Calculated properties

## tetragonal GeO₂, copper incorporated on the germanium sublattice, charge 0, spin 3/2, about Cs symmetry, nucleus: O with 2 Ge at 1.82 to 1.87 Å and 1 Cu at 1.94 Å, 1.94 Å from the atom with the most spin
HSE06 results
principal ¹⁷O hyperfine value (smallest in size): -12.5 MHz
principal ¹⁷O hyperfine value (middle in size): -13.3 MHz
principal ¹⁷O hyperfine value (largest in size): -35.7 MHz
core-polarization part of the isotropic ¹⁷O hyperfine coupling: 6.09 MHz